Calculated properties

In₃As₂Sb (#71); TASK; computed VBM–CBM gap 0.00 eV
GeV₅C₅Sn (#25); r2SCAN meta-GGA; E_form 0.25 eV per atom